Computed values

Crystal & Symmetry & System & Theory & E$_{surf}$ [J m-2] \\
\hline
Hf2PdSi2 & Immm & (100) surface, 5.7 Å film & SevenNet-l3i5 (machine-learned potential) & 1.9 \\
LaIrAl3 & I4mm & (100) surface, 6.4 Å film & r²SCAN & 1.4 \\